compound  symmetry  functional  mean atomic volume [Å³ per atom]
ScZrN2  P63/mmc  PBEsol  11.4